Computed values

| Compound | Symmetry | Case | Method | Remark | Arrhenius activation energy at 300 °C of the net-transport (not tracer) diffusivity of Re (in the basal plane) [eV] | Log10 of the net-transport (not tracer) diffusivity of Re in cm²/s at 100 °C (in the basal plane) | Log10 of the net-transport (not tracer) diffusivity of Re in cm²/s at 300 °C (in the basal plane) | Log10 of the net-transport (not tracer) diffusivity of Re in cm²/s at 400 °C (in the basal plane) | Prefactor of the net-transport (not tracer) diffusivity of Re (in the basal plane) [cm²/s] | Activation volume of the net-transport (not tracer) diffusivity of Re (in the basal plane) [atomic volumes] |
|---|---|---|---|---|---|---|---|---|---|---|
| tetragonal Re₂Al | I4/mmm, no. 139 | stoichiometric crystal | r²SCAN + transition-state theory with an assumed prefactor | this method missed its lab check on diffusion in compounds; the path's top is no true saddle, so the barrier is a little low; a lower path may exist | 4.84 | -66.0 | -43.2 | -36.8 | 0.3 | 1.03 |